Simulation summary

LDA predicts that Cr1 Mo6 N8 W1 (Pm) has an E_f of -0.8 eV/atom.